Computed values

Compound	Space group	Functional	Energy of mixing from SrScCuTe3 and SrScAgTe3 in the Cmcm structure [meV/atom]
AgCuSc2Sr2Te6	Amm2, No. 38	HSE06	1.035